[PBEsol] TiNbCo4Ag2 [P-4m2], Ta incorporated on the Nb sublattice (Ta_Nb), 1 in 4: substitutional energy = -0.18 eV
[PET-MAD-S 1.6 (machine-learned potential)] Sc5Hf3N8 [R-3m], Cl incorporated on the N sublattice (Cl_N) (next to 2 Hf and 4 Sc), 1 in 16: substitutional energy = 3.56 eV
[BLYP] Y5ScSb6 [C2/m], Te incorporated on the Sb sublattice (Te_Sb) (site 2 of 2), 1 in 18 (remark: doubtful: it includes the strain energy of another functional's geometry): substitutional energy = -0.73 eV
[r²SCAN] Mg3Zn5S5Se3 [Pm], Cl incorporated on the Se sublattice (Cl_Se) (site 3 of 3), 1 in 6: substitutional energy = 1.50 eV
[SCAN] Sn2TiO4 [P4_2/mbc], Hf incorporated on the Sn sublattice (Hf_Sn), 1 in 8 (remark: doubtful: it includes the strain energy of another functional's geometry): substitutional energy = -2.26 eV
[OFR2] TiMo3Se7Te [P1], Bi incorporated on the Se sublattice (Bi_Se) (site 3 of 7), 1 in 14 (remark: doubtful: it includes the strain energy of another functional's geometry): substitutional energy = 2.06 eV
[PET-MAD-S 1.6 (machine-learned potential)] Ru2As3P [Pm], Pb incorporated on the P sublattice (Pb_P), 1 in 4: substitutional energy = 2.10 eV
[r²SCAN] Ga7AlN6P2 [Cm], Si incorporated on the P sublattice (Si_P) (next to 1 Al and 3 Ga), 1 in 4 (remark: doubtful): substitutional energy = 2.21 eV
[HSE06] Ti3Mo3PtAl [R3], Cd substituting for Al, 1 in 4: substitutional energy = 1.68 eV
[HSE06] Ca2PtGe3 [P6/mmm], La incorporated on the Ca sublattice (La_Ca) (next to 8 Ge and 4 Pt), 1 in 8 (remark: doubtful: it includes the strain energy of another functional's geometry): substitutional energy = -0.80 eV
[r²SCAN] Co3NiSi8 [P4/mmm], Fe incorporated on the Co sublattice (Fe_Co) (site 1 of 2), 1 in 12: substitutional energy = 0.91 eV
[PBEsol] PdCu3N [Pm-3m], Pb substituting for Pd, 1 in 8: substitutional energy = 2.04 eV